Computed values

Formula, Case, Theory, Remark, Result
a-Al2O3 with a surface OH coverage of 7.2 per nm², "reaction O-H* + Si2H6 → O-SiH3* + SiH4, 1.11 nm² cell", r²SCAN+rVV10, this method missed its lab check on barriers; one patch of a glass that a learned potential made; other bonds change too; the slab has a lower form, transition-state energy relative to the separated reactants 0.31 eV
bare Ru(0001), "reaction Hf(MeCp)2Me(OMe) → C14H19HfO* + H* (by C-H scission; Hf(MeCp)2Me(OMe) = methoxo(methyl)bis(methylcyclopentadienyl)hafnium) at a full inhibitor layer of aniline (bound by aniline → C6H6N* + ½ H2; 1.9 per nm²), less one molecule per cell,, 1.57 nm² cell", rev-vdW-DF2//r²SCAN+rVV10, not checked against measurements; an unconfirmed saddle; other bonds change too, "transition-state energy relative to the separated reactants -1.15 eV; activation barrier relative to the adsorbed state 0.25 eV; shift of the transition-state energy by the inhibitor, inhibited less uninhibited surface, each at its best site 0.58 eV"
"amorphous SiO2 with a methylated surface, used as a model of SiOCH, having 2.8 Si-CH3 and 1.4 OH per square nanometer", "reaction Ru(chd)(CO)3 → Ru(chd)(CO)2* + CO (Ru(chd)(CO)3 = tricarbonyl(1,3-cyclohexadiene)ruthenium) at a full inhibitor layer of acetic acid (bound by AcOH + OH* → C2H3O2* + H2O; 0.7 per nm²), 1.45 nm² cell", r²SCAN+rVV10, not checked against measurements; an unconfirmed saddle; one patch of a glass that a learned potential made; the slab may have a lower form, "transition-state energy relative to the separated reactants 0.94 eV; activation barrier relative to the adsorbed state 1.53 eV; shift of the transition-state energy by the inhibitor, inhibited less uninhibited surface, each at its best site 0.02 eV"
hydrogen-terminated silicon (110) surface with one H atom on each topmost Si, "reaction Si-H* + SiMe3(NMe2) → Si-SiMe3* + HNMe2 (SiMe3(NMe2) = (dimethylamino)trimethylsilane), 1.25 nm² cell", ωB97M-V//r²SCAN+rVV10 with a CCSD(T) cluster correction, r2SCAN+rVV10 missed its lab check on barriers; a higher saddle may lie on the way; the saddle covers only part of the step, transition-state energy relative to the separated reactants 1.21 eV
organosilicate glass (SiCOH) with one methyl group to three Si (modelled as Si30C10O55H30), "reaction Si-CH3 + H2 → Si-H + CH4 of one molecule with one Si-CH3 bond, at one 1.84 Å bond picked as typical, with the attacked Si bonded to 3 O and 1 C, and the leaving C to 3 H and 1 Si at angles of 111°, 111° and 111° to the bond", r²SCAN on r²SCAN+rVV10 geometries, "barely checked against measurements; the glass is a bond-switching model; other bonds change too; probably about 0.2 eV too low, to judge by coupled cluster on molecules", TS energy (relative to the isolated molecule and bare glass) 3.01 eV; Ea (from the molecule's lowest state next to the bond) 2.98 eV
clean (100)-oriented TiN surface, "reaction MoOCl4 → MoOCl3* + Cl* at a full inhibitor layer of acetylacetone (enol) (bound by Hacac → C5H7O2* + ½ H2; 3.4 per nm²), 1.78 nm² cell", r²SCAN+rVV10, not checked against measurements; its electronic state is in doubt, "transition-state energy relative to the separated reactants -1.13 eV; shift of the transition-state energy by the inhibitor, inhibited less uninhibited surface, each at its best site 4.32 eV"
clean Mo(110), "reaction [C2H5O]* + Ru(tmm)(CO)3 → [C2H5O]Ru(tmm)(CO)2* + CO (Ru(tmm)(CO)3 = tricarbonyl(trimethylenemethane)ruthenium) at a full inhibitor layer of ethanol (bound by EtOH → C2H5O* + ½ H2; 5.9 per nm²), less one molecule per cell,, 1.54 nm² cell", r²SCAN+rVV10, "not checked against measurements; a lower path may exist; from a constrained structure, not a true saddle; the reference layer relaxed to a lower form; the top may be a constrained point on the way into the layer", transition-state energy relative to the separated reactants 0.59 eV
clean Cu(111), "reaction Hf(NMe2)4 → C8H23HfN4* + H* (by C-H scission; Hf(NMe2)4 = tetrakis(dimethylamido)hafnium) at a full inhibitor layer of 1,2,4-triazole (bound by triazole → C2H2N3* + ½ H2; 5.4 per nm²), 1.48 nm² cell", optB88-vdW//r²SCAN+rVV10, "not checked against measurements; the inhibitors move aside, over an unknown barrier", transition-state energy relative to the separated reactants -0.80 eV; activation barrier relative to the adsorbed state 1.40 eV; ΔE_rxn (separated reactants → adsorbed products) -2.12 eV
amorphous HfO2 with 6.7 OH per nm², "reaction O-H* + Hf(NMe2)4 → O-Hf(NMe2)3* + HNMe2 (Hf(NMe2)4 = tetrakis(dimethylamido)hafnium) at a full inhibitor layer of methanethiol (bound by MeSH + OH* → CH3S* + H2O; 3.3 per nm²), less one molecule per cell,, 1.19 nm² cell", optB88-vdW//r²SCAN+rVV10, not checked against measurements; one patch of a glass that a learned potential made, "transition-state energy relative to the separated reactants -1.45 eV; activation barrier relative to the adsorbed state 0.03 eV; shift of the transition-state energy by the inhibitor, inhibited less uninhibited surface, each at its best site 0.56 eV; ΔE_rxn (separated reactants → adsorbed products) -1.95 eV; reaction energy including product desorption, relative to the separated reactants -1.85 eV"
(3 NH2 + 1 NH3) per 4 top Al atoms on AlN(0001), "reaction N-H* + MoO2Br2 → N-MoO2Br* + HBr, 1.00 nm² cell", HSE06-D3(BJ)//r²SCAN+rVV10, r2SCAN+rVV10 missed its lab check on barriers; the polar slab has an unscreened field, transition-state energy relative to the separated reactants -0.42 eV
"hydroxylated monoclinic ZrO2(-111), with 4.5 bridging OH per nm²", "reaction SiMe3(NMe2) → SiMe3* + NMe2* (SiMe3(NMe2) = (dimethylamino)trimethylsilane), 1.33 nm² cell", optB88-vdW//r²SCAN+rVV10, r2SCAN+rVV10 missed its lab check on barriers; the saddle may be that of another motion, transition-state energy relative to the separated reactants 0.19 eV
phosphosilicate glass (PSG) with P:Si = 1:8 (Si32P4O74 model), "reaction Si-O + NH3 → Si-NH2 + H-O of one molecule with one Si-O bond, at one 1.62 Å bond picked as typical, with the attacked Si bonded to 4 O, and the leaving O to 2 Si at an angle of 131° to the bond", PBE0-D3(BJ) on r²SCAN+rVV10 geometries, "barely checked against measurements; the glass is a bond-switching model; probably about 0.2 eV too low, to judge by coupled cluster on molecules", TS energy (relative to the isolated molecule and bare glass) 1.64 eV; Ea (from the molecule's lowest state next to the bond) 1.85 eV